Simulation summary

Crystal & Case & Method & Remark & Fermi-level-independent charge state in the band gap of amorphous InGaZn4O7 [e] \\
\hline
oxygen vacancy with incorporated hydrogen near the interface between amorphous HfO2 and the amorphous InGaZn4O7 beneath it & at a depth of 0.2 Å in amorphous HfO2 from interface 1 & HISS & one site in one model; shallow levels aren't counted; the passivant doesn't stay bonded at the defect; includes a wider rearrangement of the stack & 3 \\